Relaxed structures from a DFT study of Li on Zn's site next to Li on Zn's site in ZnSe (F-43m)

They can include metastable forms, forms that only their symmetry keeps from distorting, and reference structures, such as a clean host or a free molecule. Many lattices were held, and may come from another functional. Learned potentials proposed many of the starting structures, and made any amorphous part.

A supercell with the defect (2 Li, 32 Se and 30 Zn atoms), relaxed in r2SCAN:
64
Lattice="0 11.333 0 -11.333 0 0 0 0 11.333" pbc="T T T"
Li -5.646 5.595 0.016
Zn -0.038 5.613 0.009
Zn -2.838 8.468 0.037
Zn -0.096 0.101 0.088
Zn -8.533 2.804 0.081
Se -4.263 1.416 1.401
Se -1.451 4.228 1.437
Se -7.129 4.27 1.407
Se -9.928 7.088 1.372
Se -4.277 7.088 1.394
Se -7.08 9.851 1.374
Se -1.427 9.911 1.441
Se -9.922 1.374 1.499
Zn -2.841 0.018 2.827
Zn 0.001 2.831 2.838
Zn -5.708 2.87 2.775
Zn -8.478 5.704 2.797
Zn -2.887 5.679 2.784
Zn -11.308 8.49 2.815
Zn -5.636 8.468 2.833
Zn -8.495 11.236 2.836
Se -7.077 1.386 4.161
Se -4.226 4.227 4.216
Se -9.866 4.255 4.238
Se -1.429 7.096 4.235
Se -4.221 9.908 4.236
Se -1.401 1.407 4.259
Se -7.077 7.094 4.273
Se -9.904 9.846 4.303
Zn -0.295 5.342 5.378
Zn -5.579 0.094 5.568
Zn -8.445 2.768 5.643
Zn -5.663 5.61 5.633
Zn -2.83 2.827 5.666
Zn -2.856 8.485 5.697
Zn -8.353 8.591 5.723
Zn -11.331 11.311 5.671
Se -6.977 4.114 6.985
Se -7.022 10.135 7.021
Se -9.94 1.436 7.054
Se -4.163 1.366 7.07
Se -1.427 4.246 7.134
Se -4.292 7.08 7.072
Se -1.36 9.841 7.092
Se -9.357 7.31 7.641
Zn -5.706 8.614 8.359
Zn -8.489 0.108 8.508
Zn -5.586 2.791 8.463
Li -8.475 5.129 8.522
Zn -2.87 5.699 8.528
Zn -2.831 11.233 8.505
Zn -0.019 2.771 8.558
Zn -11.278 8.589 8.651
Se -7.625 7.343 9.375
Se -1.502 1.387 9.919
Se -7.059 1.461 9.936
Se -4.262 4.262 9.864
Se -1.395 7.095 9.921
Se -4.291 9.851 9.918
Se -10.013 4.122 10.024
Se -9.975 10.138 9.972
Zn -2.895 2.868 11.293
Zn -8.644 8.616 11.294
Zn -5.68 11.331 11.323

A supercell with the defect (2 Li, 32 Se and 30 Zn atoms), relaxed in HSE06:
64
Lattice="0 11.333 0 -11.333 0 0 0 0 11.333" pbc="T T T"
Zn -0.032 5.608 0.009
Zn -2.845 8.461 0.032
Zn -0.104 0.105 0.081
Zn -8.533 2.807 0.077
Se -4.265 1.413 1.399
Se -1.452 4.226 1.436
Se -7.114 4.284 1.383
Se -9.927 7.083 1.374
Se -4.297 7.085 1.383
Se -7.081 9.855 1.38
Se -1.431 9.906 1.435
Se -9.923 1.373 1.494
Zn -2.845 0.013 2.822
Zn 0 2.826 2.837
Zn -5.706 2.877 2.763
Zn -8.468 5.697 2.791
Zn -2.899 5.682 2.771
Zn -11.309 8.487 2.811
Zn -5.642 8.467 2.837
Zn -8.498 11.239 2.843
Se -7.081 1.401 4.159
Se -4.226 4.224 4.215
Se -9.867 4.254 4.233
Se -1.438 7.095 4.225
Se -4.225 9.907 4.238
Se -1.402 1.398 4.257
Se -7.078 7.084 4.276
Se -9.902 9.835 4.305
Zn -0.303 5.341 5.367
Zn -5.587 0.101 5.564
Zn -8.451 2.775 5.648
Zn -5.661 5.603 5.638
Zn -2.83 2.818 5.664
Zn -2.857 8.481 5.694
Zn -8.354 8.575 5.729
Zn -11.33 11.301 5.671
Se -6.988 4.122 6.997
Se -7.029 10.134 7.018
Se -9.942 1.433 7.053
Se -4.167 1.365 7.074
Se -1.433 4.244 7.13
Se -4.291 7.076 7.072
Se -1.355 9.829 7.094
Se -9.326 7.284 7.674
Zn -5.691 8.625 8.348
Zn -8.489 0.109 8.509
Zn -5.588 2.797 8.465
Zn -0.013 2.778 8.55
Zn -2.874 5.691 8.532
Zn -2.821 11.234 8.502
Li -8.375 5.127 8.619
Zn -11.273 8.572 8.654
Se -7.622 7.364 9.378
Se -1.503 1.402 9.914
Se -7.06 1.46 9.936
Se -4.284 4.278 9.88
Se -1.397 7.084 9.923
Se -4.286 9.855 9.915
Se -10.002 4.132 10.01
Se -9.979 10.136 9.967
Zn -2.905 2.875 11.294
Li -5.67 5.641 11.324
Zn -8.652 8.627 11.309
Zn -5.682 11.329 11.319

A supercell with the defect (2 Li, 32 Se and 30 Zn atoms), relaxed in PBEsol:
64
Lattice="0 11.333 0 -11.333 0 0 0 0 11.333" pbc="T T T"
Zn -0.036 5.614 0.019
Zn -2.842 8.466 0.041
Zn -0.098 0.101 0.089
Zn -8.535 2.806 0.081
Se -4.262 1.414 1.4
Se -1.452 4.227 1.438
Se -7.124 4.266 1.407
Se -9.921 7.086 1.375
Se -4.285 7.085 1.394
Se -7.077 9.855 1.377
Se -1.426 9.908 1.441
Se -9.922 1.375 1.496
Zn -2.841 0.015 2.825
Zn -0.001 2.827 2.84
Zn -5.705 2.866 2.777
Zn -8.471 5.7 2.8
Zn -2.889 5.68 2.783
Zn -11.304 8.485 2.814
Zn -5.637 8.469 2.837
Zn -8.497 11.237 2.837
Se -7.076 1.386 4.161
Se -9.864 4.249 4.233
Se -4.225 4.225 4.215
Se -1.435 7.097 4.229
Se -4.22 9.907 4.237
Se -1.4 1.401 4.258
Se -7.073 7.092 4.276
Se -9.904 9.847 4.301
Zn -0.308 5.329 5.363
Zn -5.58 0.092 5.567
Zn -8.445 2.767 5.641
Zn -5.654 5.61 5.634
Zn -2.83 2.819 5.663
Zn -2.858 8.48 5.7
Zn -8.354 8.593 5.724
Zn -11.33 11.307 5.677
Se -6.972 4.111 6.981
Se -7.023 10.138 7.021
Se -9.938 1.436 7.056
Se -4.164 1.363 7.07
Se -1.434 4.237 7.132
Se -4.292 7.079 7.079
Se -1.362 9.838 7.095
Se -9.359 7.326 7.64
Zn -5.705 8.622 8.362
Zn -8.488 0.109 8.511
Zn -5.586 2.788 8.459
Li -8.471 5.141 8.518
Zn -2.865 5.695 8.53
Zn -2.829 11.233 8.506
Zn -0.019 2.773 8.558
Zn -11.277 8.587 8.655
Se -7.623 7.367 9.378
Se -1.5 1.389 9.919
Se -7.059 1.464 9.936
Se -4.261 4.255 9.864
Se -1.396 7.093 9.928
Se -4.287 9.854 9.921
Se -10.014 4.126 10.025
Se -9.976 10.14 9.974
Zn -5.683 -0.001 11.321
Zn -2.893 2.865 11.296
Li -5.671 5.61 11.315
Zn -8.641 8.623 11.297

A supercell with the defect (2 Li, 32 Se and 30 Zn atoms), relaxed in RPBE:
64
Lattice="0 11.333 0 -11.333 0 0 0 0 11.333" pbc="T T T"
Zn -0.038 5.61 0.018
Zn -0.109 0.112 0.086
Zn -8.521 2.816 0.098
Zn -2.859 8.449 0.052
Se -4.348 7.035 1.331
Se -4.263 1.415 1.402
Se -1.451 4.224 1.444
Se -7.08 4.316 1.358
Se -9.922 7.082 1.376
Se -7.074 9.85 1.374
Se -1.434 9.903 1.437
Se -9.917 1.374 1.504
Zn -2.838 0.021 2.83
Zn -5.701 2.891 2.757
Zn -8.454 5.698 2.787
Zn -2.915 5.689 2.758
Zn -11.303 8.489 2.812
Zn -5.628 8.452 2.819
Zn -8.496 11.22 2.847
Zn -11.322 2.84 2.857
Se -7.078 1.403 4.147
Se -4.218 4.225 4.219
Se -9.85 4.273 4.247
Se -1.447 7.104 4.216
Se -4.224 9.901 4.229
Se -1.395 1.405 4.266
Se -7.07 7.089 4.275
Se -9.899 9.827 4.317
Zn -0.279 5.382 5.394
Zn -5.584 0.102 5.556
Zn -8.442 2.772 5.65
Zn -5.656 5.607 5.634
Zn -2.812 2.835 5.68
Zn -8.367 8.55 5.749
Zn -2.862 8.481 5.699
Zn -11.328 11.302 5.677
Se -6.974 4.119 6.999
Se -7.031 10.13 7.019
Se -9.939 1.438 7.055
Se -4.153 1.358 7.074
Se -4.293 7.075 7.08
Se -1.344 9.817 7.094
Se -1.416 4.263 7.15
Se -9.35 7.222 7.651
Zn -5.703 8.615 8.366
Zn -8.486 0.107 8.514
Zn -5.568 2.793 8.469
Zn -2.879 5.692 8.547
Zn -2.814 11.213 8.506
Zn -0.005 2.778 8.564
Li -8.409 5.098 8.576
Zn -11.256 8.544 8.643
Se -7.598 7.32 9.406
Se -1.514 1.407 9.916
Se -7.058 1.47 9.938
Se -4.31 4.299 9.902
Se -1.399 7.088 9.932
Se -4.287 9.849 9.925
Se -9.992 4.139 10.022
Se -9.98 10.133 9.965
Li -5.81 5.716 11.172
Zn -5.684 0.001 11.319
Zn -2.915 2.888 11.298
Zn -8.642 8.616 11.299
